Computed values

Compound & Space group & Functional & Remark & Energy of mixing from Ba3RuFe2O9 and Ca3RuFe2O9 in the P-3m1 structure [meV/atom] \\
\hline
BaCa2RuFe2O9 & #156 & HSEsol & doubtful: it includes the strain energy of another functional's geometry & 5.927 \\